Simulation summary

Task: estimate the rev-vdW-DF2 result for MgAl₂Te₄ (R3̄m).
Answer: net moment 0.00 μB per atom

Q: What does r2SCAN give for a Ru₃Ge(101̄0) slab (P6₃/mmc)?
A: The work function is 4.65 eV.